Computed values

- a-InGaZnO<sub>4</sub> (low density, 4.75 g/cc), O atom (bonded to 2 Ga and 1 Zn; 2.99 Å from the defect) at an O vacancy (charge 0; the missing O was bonded to 3 In and 1 Ga; nearest metals In at 1.6 Å, In at 2.2 Å, In at 2.5 Å, Ga at 2.6 Å and Zn at 3.4 Å): r2SCAN (remark: not checked against measurements; a learned potential made the glass; with the core hole its sign may differ) initial-state contribution to the O 1s binding energy shift from the average over O atoms in the defect-free film 0.10 eV, initial-state oxygen 1s core-electron binding energy minus that of the same atom without the defect -0.06 eV
- 4H-SiC in P6<sub>3</sub>mc, No. 186, Cd substituting for C, Wyckoff 2b site, 4-fold coordinated by Si, mean neighbour distance 1.88 Å: DD-RSH-CAM shortest Cd–Si bond length, q = +4 2.40 angstrom, Δr(Cd) from the lattice site, q = +4 0.14 angstrom, shortest Cd–Si bond length, q = +3 2.34 angstrom, Δr(Cd) from the lattice site, q = +3 0.15 angstrom, shortest Cd–Si bond length, q = +2 2.33 angstrom, Δr(Cd) from the lattice site, q = +2 0.12 angstrom
- a free-standing (111) film of 5 cation layers cut from cubic P-43m ZrO2, with 2 H2O taken up on each face per 45 Å² cell: r2SCAN+rVV10 (remark: not checked against measurements; the film left that phase as it relaxed, and what it became depends on the search) surface excess stress per side of the slab, parallel to the 7.22 Å cell axis (negative if compressive) 2.40 N/m, excess stress per surface transverse to the 7.22 Å cell edge (positive values tensile) 3.34 N/m, excess shear stress abs(σ<sub>12</sub>) per slab surface (axis 1 along the 7.22 Å lattice vector) 0.90 N/m
- elementary step AlH<sub>3</sub>Cl* → AlH<sub>3</sub>* + Cl* at the Al/Sc-terminated (111) surface of Al<sub>3</sub>Sc: harmonic transition-state theory on rev-vdW-DF2 (remark: this method missed its lab check on barriers) log₁₀ of the forward rate constant k<sub>f</sub> (s⁻¹) at 200 °C 9.5, log₁₀ of the forward rate constant k<sub>f</sub> (s⁻¹) at 300 °C 10.0, log₁₀ of the forward rate constant k<sub>f</sub> (s⁻¹) at 400 °C 10.3, log10(k<sub>rev</sub>/s⁻¹) at 300 °C, per site at unit coverages 6.3
- bimolecular gas-phase exchange WF<sub>6</sub> + Al(CH<sub>3</sub>)<sub>2</sub>Cl → WClF<sub>5</sub> + Al(CH<sub>3</sub>)<sub>2</sub>F: PBE0-D3(BJ)//ωB97X-D3(BJ) (remark: not checked against measurements) 298 K enthalpy of the transition structure for elementary step 1 of 2 on the singlet PES relative to infinitely separated reactants 3.0 kJ mol⁻¹
- W at the Cu(111)/β-Si<sub>3</sub>N<sub>4</sub>(0001) coincidence interface, 1 solute per 0.50 nm², 9:1 surface unit cell match, twist angle 0°, Si<sub>3</sub>N<sub>4</sub> strain -0.3% and -0.3%: RPBE (remark: the same calculation in r2SCAN missed its lab check; an idealized interface, with no sites tried inside the Si3N4; the conductor would break within itself first; the fracture surfaces are metastable; includes a transfer of charge that parted faces wouldn't have) change in ideal work of separation per segregant atom, Rice-Wang thermodynamic model, segregant on the Si<sub>3</sub>N<sub>4</sub> fracture surface (negative if embrittling) 0.44 eV
- I atom loss from gaseous SiClBr<sub>2</sub>I to form SiClBr<sub>2</sub>: ωB97M-V//ωB97X-D3(BJ) (remark: not checked against measurements) ΔE<sub>diss</sub>(0 K) 2.98 eV
- interstitial Cl in amorphous Ga-Zn oxide (Ga:Zn = 1:1), charge -1, as a chloride ion, with Cl bonded to Zn at 2.34 Å, Ga at 2.58 Å, Zn at 2.79 Å: r2SCAN (remark: a learned potential made the glass) highest harmonic wavenumber of the defect with the host atoms frozen 253 cm^-1, net charge on that Cl (Bader partitioning) -0.68 e
- clean W(110), reaction Mo(C6H6)2 → C12H11Mo* + H* (by C-H scission) at a full inhibitor layer of bis(dimethylamino)dimethylsilane (bound by SiMe2(NMe2)2 → SiC4H12N* + C2H6N*; 1.3 per nm²), 1.48 nm² surface unit cell: r2SCAN+rVV10 (remark: the inhibitors move aside, over an unknown barrier) reacting C-H distance at the transition state 1.44 angstrom, reacting H-W distance at the transition state 2.40 angstrom, reacting C-W distance at the transition state 2.33 angstrom
- mono-H-terminated Si(100)-(2×1) (one H bonded to each dimer atom), etch step (*Ge)(*Si)(*SiH)SiF + HF(g) + H2O(g) → (*Ge)(*Si)SiF2 + *SiH2 + H2O(g) (HF breaking the Si-Si dimer bond, with H2O as the proton's relay; Ge in place of one of the site's Si neighbours), surface unit cell of 1.18 nm²: ωB97M-V//r2SCAN+rVV10 (remark: not checked against measurements) total adsorption energy of both molecules before reaction, negative if bound -0.76 eV, energy change of reaction, separated reactants to products after desorption -1.64 eV, reaction energy before product desorption, relative to the separated reactants -1.87 eV, desorption energy (E<sub>des</sub>) of the gas-phase product 0.23 eV
- amorphous Ga-Zn-O with Ga:Zn = 1:5, O atom (bonded to 1 Ga and 2 Zn; 3.36 Å from the defect) at an O vacancy holding one H (charge -1; as H on metal; the missing O was bonded to 4 Zn; nearest metals Zn at 1.4 Å, Zn at 1.6 Å, Zn at 1.8 Å, Zn at 2.2 Å and Zn at 3.6 Å): HSE06 on r2SCAN geometries (remark: such values missed their lab check; a learned potential made the glass; metals trap two of the electrons, and in HSE06 such forms are almost never as stable as charge +1) oxygen-17 quadrupolar coupling C_Q 4.95 MHz
- thermal-mode ALD Mo on Mo(110) (precursor: MoI<sub>4</sub>, co-reactant: N<sub>2</sub>H<sub>4</sub>), doses: 10 Pa for 2 s then 100 Pa for 10 s, with 5 s purges: a mean-field microkinetic model on r2SCAN+rVV10//rev-vdW-DF2 (worse than guessing on published processes) (remark: this model missed its lab check; saturation is unsure, as dense layers rebuild the surface; unlimited, CVD-like growth from an endless supply of gas, with solid MoN favoured) net Mo GPC at 400 °C 1.4 atoms/nm²
- tungstenite (WS<sub>2</sub>) in P6<sub>3</sub>/mmc, No. 194, H interstitial, 2H polytype, at the measured lattice, charge +1, atom: S with 3 W at 2.40 to 2.44 Å, 2.4 Å from the defect: HSE06 ΔSCF on r2SCAN geometries (remark: such values missed their lab check, which had only other elements) S 2p XPS chemical shift relative to the defect-free host 0.54 eV
- gas-phase dissociation Pd(allyl)H → PdH + allyl: ωB97M-V//ωB97X-D3(BJ) (remark: not checked against measurements) ΔE<sub>diss</sub>(0 K) 1.99 eV
- Pt(111)/w-AlN(0001)/Pt(111) capacitor in short circuit, ferroelectric: 8 cation layers, single domain, electrodes: FCC Pt strained to the ferroelectric, interfaces: abrupt: LDA on r2SCAN+rVV10 geometries (remark: not checked against measurements; an electrode reconstructed) out-of-plane internal field E<sub>int</sub> in the film (positive if parallel to the polarization) -0.3 MV/cm
- Rh/1H-WS<sub>2</sub> free-standing monolayer with two adjacent top-face S monovacancies (one Rh atom), landing site when arriving from above, periodic 79-atom sheet: HSE06+rVV10 on r2SCAN+rVV10 geometries absolute HOMO level on the vacuum scale, atom side -5.88 eV, ε<sub>LUMO</sub> relative to E<sub>vac</sub> on the atom's side -4.35 eV